| compound | case | functional | remark | E(+3/+2) − EV, with EV of amorphous InGa3Zn2O8 [eV] |
|---|---|---|---|---|
| N_O near the a-HfO2/a-InGa3Zn2O8 interface | 2.3 Å into the a-InGa3Zn2O8 from interface 1 | HISS | one site in one model; a metastable level in HSE06; the glass itself may hold the carrier; includes a wider rearrangement of the stack; the same calculation in HSE06 missed its lab check | 2.91 |